DFT results

With r2SCAN, we obtain for Zr₅P₂Se₄ [C2/m] an average DOS within approximately ±0.4 eV of the Fermi level of 0.327 states/eV per atom.
Calculations on CoMg₄ [Pm3̄m] with r2SCAN yield an average DOS within approximately ±0.4 eV of the Fermi level of 0.519 states/eV per atom, a C11 of 109.0 GPa and a C44 of 2.75 GPa.
With vdW-DF-cx, we obtain for Al_Fe in FeAuZn [P4/nmm] (sublattice concentration 1/8) an average DOS within approximately ±0.4 eV of the Fermi level of 0.510 states/eV per atom, a spin polarisation of the electronic states near the Fermi level of -29.59 %, a net spin magnetisation per cell of 15.97 μB and a maximum spin magnetic moment on a single atom of 2.396 μB.
Calculations on a neutral O vacancy (site 1 of 3) in Ba3LaTi4O12 [P4/mmm] (40-atom cell) with HSE06 yield an average DOS within approximately ±0.4 eV of the Fermi level of 0.212 states/eV per atom.
Calculations on Sr_Zn× (4-fold site) in Sr₂Zn₃SnGe₄ [P4̄m2] (periodic cell with 30 atoms) with r2SCAN+rVV10+SOC yield an average DOS within approximately ±0.4 eV of the Fermi level of 0.249 states/eV per atom.
With r2SCAN, we obtain for Au₈CdCu₅Zn₂ [P1̄] (intermediate defect pair) an average DOS within approximately ±0.4 eV of the Fermi level of 0.291 states/eV per atom.
Calculations on Ti substituting for Co in C15 NbCo2 [Fd-3m] (1 in 16) with LDA (remark: doubtful: the average over energy may be far from the value at the Fermi level itself, and can even change the other way) yield an average DOS within approximately ±0.4 eV of the Fermi level of 1.375 states/eV per atom.
Calculations on HfZr₄Se₇Te₃ [P3m1] with r2SCAN+D3(BJ) (remark: doubtful: the average over energy may be far from the value at the Fermi level itself, and can even change the other way) yield an average DOS within approximately ±0.4 eV of the Fermi level of 0.197 states/eV per atom.
Calculations on Si_Ga in Cu₆ZnGa [P6̄m2] (sublattice concentration 1/6) with HSE06 yield an average DOS within approximately ±0.4 eV of the Fermi level of 0.237 states/eV per atom.
Calculations on Hg_Al in CsCl-type FeAl (doped with 12.5% mercury) with MS0 (remark: doubtful: the cells may be in different spin or electronic states, so their differences needn't come from the stated change) yield an average DOS within approximately ±0.4 eV of the Fermi level of 1.074 states/eV per atom and a spin polarisation of the electronic states near the Fermi level of -67.58 %.
Calculations on Au₂AgZn [P4/mmm] with SG4 yield an average DOS within approximately ±0.4 eV of the Fermi level of 0.264 states/eV per atom.
Calculations on A15 Mo3Pt [Pm-3n] with MS2 yield an average DOS within approximately ±0.4 eV of the Fermi level of 0.970 states/eV per atom.